When interstitial H (H_i) in cubic Al2Au [No. 225] (most stable site, H next to 1 Au and 2 Al) is calculated with r2SCAN, the d_min(H-Au) is 1.77 Å, the d_min(H-Al) is 1.80 Å and the distance from H to the nearest ideal Al lattice site is 1.62 Å.